SiS2, sheet by HISS -> calculated maximum bandgap in the neighbourhood of the Fermi energy 2.811 eV, calculated HOMO-LUMO gap 2.811 eV
trigonal TaSn$_{2}$S$_{4}$Se$_{2}$ [P$\bar{3}$m1], neutral point defect V$_\text{Ta}$, 36 atoms per supercell by r²SCAN+D3(BJ) -> mean outward displacement of first-shell atoms from the defect site 0.033 angstrom, maximum host-atom displacement Δr$_{max}$ 0.266 angstrom
ferroelectric LiNbO$_{3}$, point defect B$_\text{Li}$, 1 in every 8 substituted by PBEsol -> substitution energy E$_{sub}$ 2.70 eV
tetragonal RuIr [I4$_{1}$/amd], point defect Ni$_\text{Ir}$, 1 in every 16 substituted by BEEF-vdW (remark: doubtful) -> substitution energy E$_{sub}$ 0.43 eV